crystal, symmetry, theory, compression modulus [GPa]
Hf3Au4Sn4, Cm, r2SCAN, 106
Li4TlBiO6, P2/c, r2SCAN, 90
CsPtGa4Ge2, #123, r2SCAN+rVV10, 40
Zr20Pd3Ge9, #193, r2SCAN, 128
TiTa6V12WS38, P3, r2SCAN, 43
ZrNbO4, #12, r2SCAN, 182
LaCo5Si3, Cmcm, r2SCAN, 145
Y3NiAl3Si2, #189, r2SCAN, 98
NaZnSnPS, #160, r2SCAN+rVV10, 46
Sc2HfC2Br, #194, r2SCAN, 122
MgRu3Os3Al2Si7, #2, r2SCAN+rVV10, 210
NaLiNi3Ga5, P4/nmm, r2SCAN+rVV10, 88
LiPbB5O10, #14, r2SCAN, 85
K2InCr2HfS8, #12, r2SCAN, 38
K2Cd2AsI3, #115, r2SCAN+rVV10, 22
Hf9C6As4, #164, r2SCAN, 187